DFT results

Formula	Space group	System	Functional	Result
orthorhombic ScZrZn2	Cmcm	(010) surface, 9.3 Å film	DFT (PBEsol)	surface energy σ 1.6 J/m²
hexagonal SrPd2Ga	P6_3/mmc	(10-10) surface, 7.5 Å film	DFT (PBEsol)	vacuum work function 3.4 eV